First-principles data

DFT-PBE gives Sn incorporated on the P sublattice (Sn_P) (4-fold site) in MoP2 (#36) (1 of 24 replaced) a lattice constant a of 3.172 Å, a lattice constant b of 11.32 Å, a lattice constant c of 5.044 Å, a mean distance from the doped site to its nearest neighbour of 2.432 Å and a change in volume per atom of 1.942 %. PBEsol+D3 gives ZnSiO3 (R32) a calculated widest gap near the Fermi level of 3.323 eV and a calculated gap between filled and empty levels of 3.323 eV. SevenNet-l3i5+D3(BJ) (machine-learned potential) gives the (001) surface of ScAlO3 (C2/m) (11.5 Å film) a surface energy of 1.86 J/m2. DFT-PBE gives a neutral vacant Pb site (Vac_Pb) (site 1 of 3) in C5GePb3Si3 (#156) (36 atoms/cell) (remark: doubtful: the moment doesn't fit the electron count, so bands are partly filled on this k-mesh) a net spin moment of the cell of 2.75 μB and a largest spin moment on one atom of 0.260 μB. PBE+D3(BJ) gives a two-dimensional (2D) nanosheet of SSeTi (#160) (2 ML) (remark: doubtful: the smearing may have much effect on the result) an ionization potential of 6.18 eV. MACE-MPA-0 (machine-learned potential) gives a neutral Zn self-interstitial (Zn_i) in ordered Cd0.4Zn0.6S (#8) (30-atom supercell, referenced to the pure elements) a formation energy of 2.24 eV. DFT (LDA) gives a neutral Se antisite on the S site (Se_S) in ordered GaSe0.75S0.25 (#156) (32-atom supercell, referenced to the pure elements) (remark: doubtful: it includes the strain energy of another functional's geometry) a formation energy of 0.27 eV. DFT-HSE06 predicts that KNbO3 (#6) (+2.25% biaxial strain in the (001) plane) has a calculated widest gap near the Fermi level of 3.003 eV and a calculated gap between filled and empty levels of 3.003 eV.